Simulation summary

formula & method & log10 of the backward rate constant in s⁻¹ (300 °C, per site at unit coverages) \\
\hline
the reaction RuF5* + AlH3* → AlH3F* + RuF4* on Al/Ru-terminated RuAl(110) & harmonic transition-state theory on RPBE//rev-vdW-DF2 & 1.2 \\